Calculated properties

zircon-type ZrSiO4, Cl_{i} migration, -1 charge state; HSE06 (remark: In r2SCAN a form with the displaced host atom further from the guest, or the host further rearranged, lies up to 0.5 eV below the lowest compact form; this method missed its lab check); diffusion barrier along [0 0 1]: 0.07 eV
zinc-blende ZnS, Co_{i} migration, +1 charge state, unpaired electrons: 2; HSE06 (remark: this method missed its lab check); activation energy for 3D migration: 0.66 eV
diamond-cubic carbon, B_{i} migration, +1 charge state; RPA+ on HSE06's orbitals (remark: In earlier runs, with the minimum in another orientation, r2SCAN's value in the smaller cell differed from the larger cell's by 0.24 eV); activation energy for 3D migration: 0.59 eV
benitoite-type CaKO9P3, K_{i} migration, ion charge: 1, path: the easiest; HSE06 on a learned potential's paths; barrier height for migration: 1.11 eV
SnNb2O6 (space group C2/c), Sn migration by the vacancy mechanism, charge: 2, path: the easiest; HSE06 on a learned potential's paths; barrier height for migration: 1.26 eV
ordered zinc-blende In0.5Ga0.5As, Zn_{i} migration, +2 charge state; RPA+ on r2SCAN's orbitals; hopping barrier within the (0 0 1) plane: 0.71 eV
GeO2 (space group P3121), Al migration by the interstitial mechanism, α-quartz, charge +1; HSE06; migration barrier for 3D diffusion: 2.70 eV
zinc-blende boron monoarsenide (space group F-43m), Hf_{i} migration, neutral; HSE06; migration barrier for 3D diffusion: 2.30 eV